- low-density a-InGaZnO4 (ρ = 4.75 g/cm³), O atom (bonded to 1 In and 2 Ga at 1.82 to 2.10 Å) (the higher in coupling of 2 such), defect-free, quenched sample 4: LAK on r2SCAN geometries (remark: such values missed their lab check; a learned potential made the glass) C_Q(¹⁷O) 5.17 MHz